Computed values

BiCuInZr (space group P4/nmm), (100)-oriented surface, 8.4 Å thick layer | optB88-vdW | work function 3.9 eV
WB (tungsten monoboride) (space group C2/c), neutral W monovacancy, 32-atom supercell, W-rich conditions | DFT (PBE) | formation energy 1.5 eV
K₃NaO₆Te₂ (space group P3̄) | r2SCAN meta-GGA | volume 18 Å³/atom
NbMo2WS3Se5 (space group Pm) | DFT-LDA | formation energy -0.9 eV/atom
AuPdSn₈ (space group C222), (010)-oriented surface, 5.8 Å thick layer | DFT (PBEsol) | work function 4.2 eV
Al₂InP₃ (space group P3m1), neutral P monovacancy (next to 3 Al and 1 In), supercell of 24 atoms | DFT (PBE) (remark: doubtful: the moment doesn't fit the electron count, so bands are partly filled on this k-mesh) | net spin moment of the cell 0.776 μB | largest spin moment on one atom 0.041 μB
TaSiC2 (space group R3m), (11-20) surface, 8.0 Å film | DFT (PBE) | density of states within about 0.2 eV of the Fermi level 0.223 states/eV per atom
Bi₂Sb₂SeTe₅ (space group Cm), sheet, 1 monolayer | PBE+D3(BJ) | formation energy -0.1 eV/atom
CrB-type GeY | DFT (PBE) | density of states within about 0.2 eV of the Fermi level 0.507 states/eV per atom | mean Fermi velocity 4.541 10⁵ m/s
GeSiSn (space group P3m1) | DFT (PBE) | calculated band gap 0.0 eV
Ca2Pd3Ge (space group R-3m), neutral Pd-on-Ge antisite, 24-atom cell | r2SCAN meta-GGA | density of states within about 0.4 eV of the Fermi level 0.336 states/eV per atom
CdCl2-type magnesium dichloride, sheet, 1 monolayer | DFT-LDA | ionization energy 8.4 eV